First-principles data

crystal	system	theory	remark	peak total electron-impact ionisation cross-section [Å²]
gaseous As(vinyl)2	name: divinylarsenic	binary-encounter-Bethe (BEB) theory on Hartree-Fock orbitals with an ωB97M-V threshold	this method missed its lab check	13.5